Calculated properties

hexagonal TaB2(10-11)/hexagonal CdSe(10-10), fit 3 by r2SCAN+rVV10 (remark: this method failed a lab check: work of separation) => work of separation 0.951 J/m²
C2/m Pt3Si(10-1) on Pm-3m MgAu(110) by r2SCAN+rVV10 => work of separation 2.67 J/m², shortest distance across 2.35 Å, contact potential 1.10 eV
hexagonal BN(0001)/cubic YNiSb(110) by r2SCAN+rVV10 => work of separation 0.394 J/m², shortest distance across 3.10 Å, interface dipole -0.797 eV
cubic Pt(111)/rhombohedral As(0001), fit 2 by r2SCAN+rVV10 => work of separation 2.02 J/m², shortest distance across 2.36 Å, contact potential 1.43 eV
tetragonal BaO2(001)/GaSe(0001) [P-6m2] by r2SCAN+rVV10 => work of separation 0.321 J/m², shortest distance across 3.00 Å, interface dipole -0.282 eV
R-3m KLaS2(10-14) on F-43m GaAs(110) by r2SCAN+rVV10 => work of separation 0.465 J/m², shortest distance across 2.37 Å, interface dipole -1.37 eV
cubic RbGeI3(110)/orthorhombic SrZrO3(001) by r2SCAN+rVV10 => work of separation 0.989 J/m², shortest distance across 1.83 Å, interface dipole 1.57 eV
tetragonal YSi2(103)/trigonal SiTe2(01-11) by r2SCAN+rVV10 => work of separation 0.852 J/m², shortest distance across 2.34 Å, contact potential -0.507 eV
Pm-3m FeRh(100) on P3121 Te(10-10) by r2SCAN+rVV10 (remark: this method failed a lab check: work of separation) => work of separation 2.58 J/m²
rhombohedral FeBO3(10-14)/orthorhombic GeS(100) by r2SCAN+rVV10 => work of separation 0.422 J/m², shortest distance across 2.69 Å, interface dipole 0.857 eV
hexagonal Ti2GaC(0001)/cubic YB6(111) by r2SCAN+rVV10 => work of separation 3.28 J/m², shortest distance across 2.21 Å, contact potential 0.270 eV
tetragonal Ni3P(101)/hexagonal V2AlC(0001) by r2SCAN+rVV10 => work of separation 4.84 J/m², shortest distance across 2.33 Å, contact potential -0.0247 eV
tetragonal RuIn3(001)/cubic CaO(100) by r2SCAN+rVV10 => work of separation 0.730 J/m², shortest distance across 2.24 Å, interface dipole 1.59 eV
trigonal CaI2(0001)/rhombohedral RbPrSe2(0001) by r2SCAN+rVV10 => work of separation 0.152 J/m², shortest distance across 3.87 Å, interface dipole 0.737 eV
P63/mmc SrAgP(0001) on P63/mmc WSe2(0001) by r2SCAN+rVV10 => work of separation 0.627 J/m², shortest distance across 3.09 Å, interface dipole -2.06 eV
tetragonal TaAs(103)/cubic CaF2(111) by r2SCAN+rVV10 (remark: this method failed a lab check: work of separation) => work of separation 0.585 J/m²
Ag(001) on top of Sn-ended Zr2SnC(0001) (211 MAX structure) by r2SCAN+rVV10 => work of separation 2.15 J/m², work of adhesion (at most twice the metal's surface energy) 2.15 J/m², contact angle 48.5 degrees, spacing 2.32 Å
hexagonal Ta2AlC(0001)/cubic TiRu(110) by r2SCAN+rVV10 => work of separation 5.34 J/m², shortest distance across 2.54 Å, contact potential 0.549 eV
orthorhombic Sc2S3(001)/triclinic In4Sn3O12(001) by r2SCAN+rVV10 => work of separation 1.32 J/m², shortest distance across 1.95 Å, interface dipole 0.655 eV
tetragonal TiGa3(001)/monoclinic Ni3Sn4(001) by r2SCAN+rVV10 => work of separation 2.48 J/m², shortest distance across 2.36 Å, contact potential -0.198 eV
Pm-3n Nb3Sn(111) on R-3m Bi2Te2S(0001) by r2SCAN+rVV10 (remark: this method failed a lab check: work of separation) => work of separation 2.25 J/m²
tetragonal BaCu2O2(001)/cubic CaF2(110), fit 2 by r2SCAN+rVV10 => work of separation 0.944 J/m², shortest distance across 2.25 Å, interface dipole 0.275 eV
cubic NiSi2(110)/tetragonal Ba2SnO4(001) by r2SCAN+rVV10 (remark: this method failed a lab check: work of separation) => work of separation 0.849 J/m²
Fm-3m Pt(111) on Fm-3m Pd(111), fit 2 by r2SCAN+rVV10 => work of separation 3.67 J/m², shortest distance across 2.55 Å, contact potential 0.552 eV
cubic LaAlO3(110)/tetragonal SnO2(100) by r2SCAN+rVV10 => work of separation 2.00 J/m², shortest distance across 1.84 Å, interface dipole -1.10 eV
P2/c InTaO4(010) on Pnma Sr2Ge(100) by r2SCAN+rVV10 => work of separation 1.61 J/m², shortest distance across 2.37 Å, interface dipole 1.69 eV
cubic LaS(100)/cubic TiC(100) by r2SCAN+rVV10 => work of separation 1.45 J/m², shortest distance across 2.63 Å, contact potential -2.51 eV
orthorhombic SrY2O4(001)/rhombohedral AlF3(11-20) by r2SCAN+rVV10 => work of separation 1.58 J/m², shortest distance across 1.79 Å, interface dipole -2.91 eV
rhombohedral CrGeTe3(0001)/trigonal CaZn2P2(0001) by r2SCAN+rVV10 => work of separation 0.535 J/m², shortest distance across 2.85 Å, interface dipole -0.00171 eV
P4/nmm BaHfN2(001) on C2/m Ga2O3(100) by r2SCAN+rVV10 => work of separation 0.944 J/m², shortest distance across 2.02 Å, interface dipole -2.72 eV
orthorhombic CoAsS(010)/tetragonal ZrO2(001) by r2SCAN+rVV10 => work of separation 0.853 J/m², shortest distance across 2.04 Å, interface dipole -0.0709 eV
monoclinic V2O5(001)/tetragonal HgCdTe2(100) [zincblende (110)] by r2SCAN+rVV10 => work of separation 0.461 J/m², shortest distance across 2.33 Å, interface dipole 1.96 eV